asymmetric Σ75 (3 -4 0)/(2 -11 10) coincidence site lattice boundary of 52.2° misorientation in CsCl-type RhAl with Al substituted for Rh, lowest-energy configuration found, 3.01 antisites/nm² / DFT (PBEsol) (remark: not checked against measurements) / segregation energy from a substitutional site in bulk RhAl (negative if bound) (mean per antisite atom): -2.29 eV
Cl substituting for Al at the coincidence interface of RhAl(110) with O-terminated α-quartz SiO2(0001), substituting for Al on the interface plane, one solute atom per 1.25 nm², matched at 10:6 surface cells, rotated by 0°, SiO2 strained by 0.9% and -1.1% / DFT (r2SCAN) (remark: not checked against measurements; an idealized interface, with no sites tried inside the SiO2; the partner has distorted; a lower structure may exist; a lower, rearranged form isn't counted; the solute relaxes over 1 Å off that site) / segregation energy from a substitutional site in bulk RhAl (negative if bound): -2.50 eV